| Compound | Symmetry | Functional | Remark | Result |
|---|---|---|---|---|
| Ir2CaBaGe6 | Amm2, no. 38 | optPBE-vdW | - | energy of formation -0.5 eV per atom |
| P2Se3 | P-3m1, no. 164 | r2SCAN+D4 | doubtful: the gap is so narrow that the bands may be inverted | hole mass (harmonic mean over directions) 0.345 m_e |